- orthorhombic CsH5N2 (space group Pnma): r²SCAN (remark: elastically unstable) crystal density 2.84 g/cc
- La2Pd3PtGa4 (space group P-4m2): r²SCAN (remark: elastically unstable) crystal density 9.09 g/cc
- hexagonal B3BaF12 (space group P63/m): r²SCAN crystal density 2.69 g/cc
- tetragonal calcium zirconium oxide (CaZrO3) (space group I4/mcm): r²SCAN crystal density 4.52 g/cc [measured: CaZrO3 (perovskite type, Pnma): density = 4.621 g/cm³ (X-ray cell volume)]
- orthorhombic tantalum gallium antimonide (Ta5Ga2Sb) (space group Fmmm): r²SCAN crystal density 14 g/cc
- LaBi5 (space group Cmmm): r2SCAN+rVV10 crystal density 10.5 g/cc
- cubic uranium technetium germanide (U4Tc7Ge6) (space group Im-3m): r²SCAN crystal density 12 g/cc
- rhombohedral Mg-Pd-Pt compound Mg4Pd3Pt (space group R-3m): r²SCAN (remark: elastically unstable) crystal density 8.13 g/cc
- NH4K5Zn4Sn5S17 (space group I-4m2): r2SCAN+rVV10 crystal density 3.01 g/cc
- orthorhombic strontium palladium zinc germanide (SrPdZn2Ge) (space group Imm2): r²SCAN crystal density 6.63 g/cc
- monoclinic La-Co-Ni compound La3CoNi (space group C2/m): r²SCAN crystal density 6.93 g/cc
- tetragonal Y-Fe-Zn compound Y2FeZn (space group P4/mmm): r²SCAN crystal density 5.65 g/cc
- rhombohedral rubidium yttrium plutonium sulfide (Rb3Y3PuS8) (space group R-3m): r2SCAN+rVV10 crystal density 3.95 g/cc
- Mg2MnNbN4 (space group P2/m): r²SCAN crystal density 5.20 g/cc
- orthorhombic molybdenum(VI) oxide (MoO3) (space group Cmcm): r2SCAN+rVV10 crystal density 4.87 g/cc [measured: MoO3 (orthorhombic, Pnma): density = 4.692 g/cm³]
- monoclinic FInO3Se (space group P21/m): r²SCAN crystal density 4.80 g/cc
- orthorhombic BF7Ge2 (space group Pnma): r2SCAN+rVV10 crystal density 3.57 g/cc
- orthorhombic Sc-Mg-Zn compound Sc2Mg5Zn (space group Amm2): r²SCAN crystal density 2.69 g/cc
- tetragonal praseodymium nickel antimonide (PrNiSb2) (space group P4/nmm): r²SCAN crystal density 7.67 g/cc
- monoclinic AsBi3S6 (space group P21/m): r2SCAN+rVV10 crystal density 5.78 g/cc
- cubic Pd-Pt-Cu-Sn compound PdPtCuSn (space group F-43m): r²SCAN (remark: elastically unstable) crystal density 13 g/cc
- orthorhombic indium niobium fluoride (InNb2F11) (space group Ibam): r²SCAN crystal density 3.34 g/cc
- MgCoNi2C (space group P4/mmm): r²SCAN crystal density 6.49 g/cc
- monoclinic NiO6SbSr2 (space group C2/m): r2SCAN+U crystal density 6.15 g/cc
- MnTaV2O8 (space group Cmmm): r2SCAN+U crystal density 6.19 g/cc
- Sr3In8 (space group Immm): r²SCAN crystal density 5.80 g/cc
- monoclinic rubidium calcium uranium sulfide (Rb2CaUS4) (space group P2/m): r2SCAN+rVV10 crystal density 4.31 g/cc
- tetragonal H8N2O8P2V (space group P4bm): r2SCAN+U+rVV10 crystal density 2.37 g/cc
- orthorhombic manganese platinum oxide (MnPtO4) (space group Cmmm): r2SCAN+U crystal density 8.56 g/cc
- cubic uranium cobalt antimonide (U3Co3Sb4) (space group I-43d): r²SCAN crystal density 11.1 g/cc
- tetragonal N2SbU2 (space group I4/mmm): r²SCAN crystal density 11 g/cc [measured: density = 11.116 g/cm³ ((Na0.25Bi0.75)2O2Cl type, X-ray density)]
- tetragonal Ag5F4S (space group I4/m): r²SCAN crystal density 7.08 g/cc